We ran rev-vdW-DF2//r²SCAN+rVV10 on initially unpassivated silver (100) surface with oxygen adsorbed to an areal density of 3.0 atoms/nm² (simulation cell with a 1.33 nm² cross-section parallel to the surface) (remark: r2SCAN+rVV10 missed its lab check on level shifts) and found that its electron work function is 5.17 eV and its Δφ vs. the unmodified surface is 0.64 eV.

When S adsorbed on clean TiN(100), coverage 1.4 nm⁻² (simulation cell with a 0.71 nm² cross-section parallel to the surface) is calculated with RPBE//r²SCAN+rVV10 (remark: a rebuilt layer, which a real surface needn't reach), the electron work function is 4.47 eV and the Δφ vs. the unmodified surface is 1.84 eV.

We ran rev-vdW-DF2//r²SCAN+rVV10 on initially unpassivated tungsten (110) surface with iodine adsorbed to an areal density of 4.7 atoms/nm² (simulation cell with a 0.85 nm² cross-section parallel to the surface) (remark: r2SCAN+rVV10 missed its lab check on level shifts) and found that its electron work function is 4.12 eV and its Δφ vs. the unmodified surface is -0.88 eV.

When CH3CH(CH2)CH3 adlayer on the Al-terminated Ni2Al3 (10-11) facet (1.21 nm² of surface per periodic cell) is calculated with rev-vdW-DF2 (remark: the surface itself rearranges; a forced packing, past saturation), the work function at a coverage of 7.4 per nm² is 3.64 eV and the average Bader charge per adsorbate at a coverage of 7.4 nm⁻² is -0.75 e.

When CH2CHCHCH2 on Ir(100) (1.19 nm² of surface per periodic cell) is calculated with rev-vdW-DF2, the work function at a coverage of 0.8 per nm² is 5.06 eV, the average Bader charge per adsorbate at a coverage of 0.8 nm⁻² is -0.10 e, the work function at a coverage of 1.7 per nm² is 4.51 eV, the average Bader charge per adsorbate at a coverage of 1.7 nm⁻² is -0.16 e, the work function at a coverage of 2.5 per nm² is 4.24 eV and the average Bader charge per adsorbate at a coverage of 2.5 nm⁻² is -0.22 e.

When initially bare Pd(111), after adsorbing 7.6 F per nm² (0.79 nm² cell) is calculated with rev-vdW-DF2//r²SCAN+rVV10 (remark: a rebuilt layer, which a real surface needn't reach; its electronic state is in doubt; r2SCAN+rVV10 missed its lab check on level shifts; r2SCAN+rVV10's magnetism here may be an artefact), the electron work function is 6.71 eV and the Δφ vs. the unmodified surface is 1.21 eV.

When CH3C/θ-CuAl2(101) (Al/Cu-terminated) (1.41 nm² of surface per periodic cell) is calculated with rev-vdW-DF2, the work function at a coverage of 0.7 per nm² is 4.48 eV and the average Bader charge per adsorbate at a coverage of 0.7 nm⁻² is -1.92 e.

When initially unpassivated ruthenium (10-10) surface with chlorine adsorbed to an areal density of 1.1 atoms/nm² (simulation cell with a 0.92 nm² cross-section parallel to the surface) is calculated with r²SCAN+rVV10 (remark: its electronic state is in doubt; r2SCAN+rVV10's magnetism here may be an artefact; this method missed its lab check on level shifts), the electron work function is 5.05 eV and the Δφ vs. the unmodified surface is 0.19 eV.